With r2SCAN+rVV10, we obtain for rhombohedral CaAuBi in R3m a nearest neighbours (Au–Bi) of 2.79 Å and a nearest neighbours (Ca–Au) of 2.97 Å. With r2SCAN+U, we obtain for monoclinic K₂CaCoF₆ in P2/m a nearest neighbours (Co–F) of 2.01 Å, a nearest neighbours (Ca–F) of 2.14 Å and a nearest neighbours (K–F) of 2.98 Å. With r2SCAN+rVV10, we obtain for monoclinic Ba₂SrIn₂Sb₄ in C2/m a nearest neighbours (In–Sb) of 2.81 Å, a nearest neighbours (Sr–Sb) of 3.35 Å and a nearest neighbours (Ba–Sb) of 3.54 Å. With r²SCAN, we obtain for KSi in P-43n a nearest neighbours (Si–Si) of 2.41 Å and a nearest neighbours (K–Si) of 3.32 Å. With r2SCAN+rVV10, we obtain for triclinic C₁₁H₁₀N₄O₃S₂ in P-1 a nearest neighbours (C–H) of 1.08 Å, a nearest neighbours (C–N) of 1.16 Å, a nearest neighbours (C–C) of 1.37 Å, a nearest neighbours (O–S) of 1.43 Å, a nearest neighbours (C–O) of 1.49 Å and a nearest neighbours (C–S) of 1.72 Å. With r²SCAN, we obtain for monoclinic Sc₆CS₃ in P2₁/c a nearest neighbours (Sc–C) of 2.23 Å and a nearest neighbours (Sc–S) of 2.55 Å. With r²SCAN, we obtain for Ba4CaPa3O12 in Im-3m a nearest neighbours (Pa–O) of 2.12 Å, a nearest neighbours (Ca–O) of 2.32 Å and a nearest neighbours (Ba–O) of 3.14 Å. With r²SCAN, we obtain for orthorhombic K₃NaP₂O₇ in C222₁ a nearest neighbours (P–O) of 1.52 Å, a nearest neighbours (Na–O) of 2.23 Å and a nearest neighbours (K–O) of 2.68 Å. With r2SCAN+U, we obtain for kamchatkite (KCu₃O(SO₄)₂Cl) in Pnma a nearest neighbours (S–O) of 1.46 Å, a nearest neighbours (Cu–O) of 1.92 Å, a nearest neighbours (Cu–Cl) of 2.35 Å and a nearest neighbours (K–O) of 2.78 Å. With r2SCAN+U+rVV10, we obtain for triclinic Na₂CrSnBr₆ in P1 a nearest neighbours (Cr–Br) of 2.58 Å, a nearest neighbours (Na–Br) of 2.83 Å and a nearest neighbours (Sn–Br) of 2.84 Å. With r²SCAN, we obtain for orthorhombic Ca₂ZnGe₃ in Pmm2 a nearest neighbours (Zn–Ge) of 2.40 Å, a nearest neighbours (Ge–Ge) of 2.44 Å and a nearest neighbours (Ca–Ge) of 3.16 Å. Calculations on monoclinic Lu₂O₂ICl in C2/m with r2SCAN+rVV10 yield a nearest neighbours (Lu–O) of 2.18 Å, a nearest neighbours (Lu–Cl) of 2.63 Å and a nearest neighbours (Lu–I) of 3.30 Å.